Q: What does r²SCAN+rVV10 give for hafnium substituted on the zirconium site at the 180° domain wall on (100) in ferroelectric Pca2_1 Hf0.5Zr0.5O2 (tetragonal pattern preserved, polar layers aligned, layered cation ordering alternating along c, charge state 0, defect at (0.5, 0, 0.5) in the nonpolar parent cell, one defect per 51 Å² of wall area)?
A: The min. Hf bond length (most stable DW site) is 2.04 Å, the QTAIM (Bader) net charge of Hf at its lowest-energy position at the domain wall is 2.73 e, the d_min(Hf) in the preferred domain is 2.03 Å and the Bader charge of Hf in its preferred domain is 2.73 e.

Q: What does r²SCAN+rVV10 give for wurtzite AlN with Hf replacing Al at the 180° domain wall on (10-10) (IDB* zigzag wall, q = +1, 93 Å² of wall per defect)?
A: The min. Hf bond length (most stable DW site) is 2.00 Å, the QTAIM (Bader) net charge of Hf at its lowest-energy position at the domain wall is 2.34 e, the d_min(Hf) in the preferred domain is 2.02 Å and the Bader charge of Hf in its preferred domain is 2.33 e.